With r²SCAN+DMFT at 600 K with a fixed double counting, paramagnetic, we obtain for tetragonal HfCr4 (space group P4/nmm) (double counting: fixed, bands: r2scan, kelvin: 600) a DMFT spectral gap in the paramagnetic state of 0.0 eV, a m*/m_band (DMFT) of 1.27, a DMFT electronic specific heat coefficient per formula unit of 18.3 mJ/(mol K²), a largest long-time local moment (z component, paramagnetic DMFT) of 0.33 μ_B and a largest unscreened (instantaneous) local moment along one axis within DMFT of 2.02 μ_B. With PBEsol+DMFT at 600 K with a fixed double counting, paramagnetic, we obtain for rhombohedral Sr2Ni15Cu2 (space group R-3m) a DMFT spectral gap in the paramagnetic state of 0.0 eV, a m*/m_band (DMFT) of 1.91, a DMFT electronic specific heat coefficient per formula unit of 166.4 mJ/(mol K²), a largest unscreened (instantaneous) local moment along one axis within DMFT of 1.01 μ_B and a largest long-time local moment (z component, paramagnetic DMFT) of 0.28 μ_B. Calculations on monoclinic TiVN2 (space group P2/c) (double counting: following, bands: pbesol, kelvin: 600) with PBEsol+DMFT at 600 K, paramagnetic yield a DMFT spectral gap in the paramagnetic state of 0.0 eV. With r²SCAN+DMFT at 600 K with a fixed double counting, paramagnetic, we obtain for hexagonal Co3Ge (space group P63/mmc) (double counting: fixed, bands: r2scan, kelvin: 600) a DMFT spectral gap in the paramagnetic state of 0.0 eV, a largest long-time local moment (z component, paramagnetic DMFT) of 0.34 μ_B and a largest unscreened (instantaneous) local moment along one axis within DMFT of 1.46 μ_B. Calculations on tetragonal FePd2Pt (space group P4/mmm) (double counting: fixed, bands: r2scan, kelvin: 600) with r²SCAN+DMFT at 600 K with a fixed double counting, paramagnetic yield a DMFT spectral gap in the paramagnetic state of 0.0 eV, a largest long-time local moment (z component, paramagnetic DMFT) of 2.95 μ_B and a largest unscreened (instantaneous) local moment along one axis within DMFT of 3.08 μ_B. With r²SCAN+DMFT at 600 K with a fixed double counting, paramagnetic, we obtain for hexagonal Ti2MoMn2AlC4 (space group P-6m2) (double counting: fixed, bands: r2scan, kelvin: 600) a DMFT spectral gap in the paramagnetic state of 0.0 eV, a largest long-time local moment (z component, paramagnetic DMFT) of 1.14 μ_B and a largest unscreened (instantaneous) local moment along one axis within DMFT of 2.18 μ_B. With PBEsol+DMFT at 600 K with a fixed double counting, paramagnetic, we obtain for rhombohedral Mg12Co3Ru5 (space group R3) (double counting: fixed, bands: pbesol, kelvin: 600) a DMFT spectral gap in the paramagnetic state of 0.0 eV, a m*/m_band (DMFT) of 1.50, a DMFT electronic specific heat coefficient per formula unit of 100.7 mJ/(mol K²), a largest long-time local moment (z component, paramagnetic DMFT) of 0.60 μ_B and a largest unscreened (instantaneous) local moment along one axis within DMFT of 1.50 μ_B. With r²SCAN+DMFT at 600 K with U = 6.2 eV and a fixed double counting, paramagnetic, we obtain for trigonal Fe2Rh (space group P-3m1) (u: 6.2, double counting: fixed, bands: r2scan, kelvin: 600) a DMFT spectral gap in the paramagnetic state of 0.0 eV, a largest long-time local moment (z component, paramagnetic DMFT) of 2.57 μ_B and a largest unscreened (instantaneous) local moment along one axis within DMFT of 2.80 μ_B.